First-principles data

Sb on Si's site near the interface of SiO2 on the polar faces of 4H-SiC, 1.3 Å into the 4H-SiC from interface 2, the C face, (000-1), of 4H-SiC against SiO2, at a site bonded to 4 C | HSE06 (remark: one site in one model; includes a wider rearrangement of the stack; not converged with the cell's size; this method missed its lab check) | (+1/-1) charge transition level above the VBM of 4H-SiC 2.29 eV | (+1/-1) level below EC of 4H-SiC 0.85 eV | trap energy ET − EV for the +1/-1 transition, with respect to the a-SiO2 valence band 4.66 eV | CTL (+1/-1) depth below the a-SiO2 CBM 2.82 eV